Calculated properties

Q: What does strained cells' levels (r2SCAN, without spin-orbit coupling) give for Cd3Te2Se [Imm2] (temperature: 600, bands: hse06, carriers: holes, doping: 19)?
A: The hole deformation potential is 2.0 eV.

Q: What does strained cells' levels (r2SCAN, without spin-orbit coupling) give for pyrite-type CdS2?
A: The hole deformation potential is 2.4 eV.

Task: estimate the strained cells' levels (r2SCAN, without spin-orbit coupling) result for alpha-GeSe [Pnma] (temperature: 600, bands: hse06, carriers: holes, doping: 19).
Answer: hole deformation potential 3.4 eV

Task: estimate the strained cells' levels (r2SCAN, without spin-orbit coupling) result for ZrSnO4 [Cmmm].
Answer: hole deformation potential 2.0 eV

Q: What does strained cells' levels (r2SCAN, without spin-orbit coupling) give for YWB4 [Pbam]?
A: The hole deformation potential is 3.5 eV.

Task: estimate the strained cells' levels (r2SCAN, without spin-orbit coupling) result for ordered Bi2Te1.5S1.5 [R3m].
Answer: hole deformation potential 3.4 eV

Q: What does strained cells' levels (r2SCAN, without spin-orbit coupling) give for Ga2Te2Se [Cc]?
A: The hole deformation potential is 2.0 eV.

Task: estimate the strained cells' levels (r2SCAN, without spin-orbit coupling) result for guanajuatite (Bi2Se3).
Answer: hole deformation potential 1.8 eV

Task: estimate the strained cells' levels (r2SCAN, without spin-orbit coupling) result for Ag2CdGeS4 [Pmn21].
Answer: hole deformation potential 2.5 eV

Task: estimate the strained cells' levels (r2SCAN, without spin-orbit coupling) result for In2Se3 [Cc] (temperature: 600, bands: hse06, carriers: holes, doping: 19).
Answer: hole deformation potential 2.1 eV

Q: What does strained cells' levels (r2SCAN, without spin-orbit coupling) give for ZnAlAsS [R3m]?
A: The hole deformation potential is 3.8 eV.

Q: What does strained cells' levels (r2SCAN, without spin-orbit coupling) give for AgCuMgSiTe4 [I-4]?
A: The hole deformation potential is 1.5 eV.

Task: estimate the strained cells' levels (r2SCAN, without spin-orbit coupling) result for Ta2Ni3Se8 [Pbam].
Answer: hole deformation potential 1.3 eV

Task: estimate the strained cells' levels (r2SCAN, without spin-orbit coupling) result for MoSe2 [R3m].
Answer: hole deformation potential 4.2 eV

Task: estimate the strained cells' levels (r2SCAN, without spin-orbit coupling) result for chalcopyrite CuAlSe2.
Answer: hole deformation potential 0.9 eV

Task: estimate the strained cells' levels (r2SCAN, without spin-orbit coupling) result for YBiSe3 [R3m].
Answer: hole deformation potential 2.8 eV

Q: What does strained cells' levels (r2SCAN, without spin-orbit coupling) give for NaNiIO6 [P312]?
A: The hole deformation potential is 0.4 eV.

Task: estimate the strained cells' levels (r2SCAN, without spin-orbit coupling) result for Ca2AsBr [R-3m] (temperature: 900, bands: hse06, carriers: holes, doping: 19).
Answer: hole deformation potential 2.1 eV

Task: estimate the strained cells' levels (r2SCAN, without spin-orbit coupling) result for BaSe2S [P21] (temperature: 300, bands: hse06, carriers: holes, doping: 19).
Answer: hole deformation potential 2.0 eV

Task: estimate the strained cells' levels (r2SCAN, without spin-orbit coupling) result for Sr3Ge2O7 [I4/mmm].
Answer: hole deformation potential 1.9 eV

Task: estimate the strained cells' levels (r2SCAN, without spin-orbit coupling) result for diamond cubic Si [Fd-3m] (temperature: 600, bands: hse06, carriers: holes, doping: 19).
Answer: hole deformation potential 3.6 eV

Q: What does strained cells' levels (r2SCAN, without spin-orbit coupling) give for As2Se3 [Pnma]?
A: The hole deformation potential is 2.1 eV.

Q: What does strained cells' levels (r2SCAN, without spin-orbit coupling) give for Ba4Bi2O [I4mm]?
A: The hole deformation potential is 2.5 eV.

Q: What does strained cells' levels (r2SCAN, without spin-orbit coupling) give for CuMg2GaSe4 [I-42m]?
A: The hole deformation potential is 0.8 eV.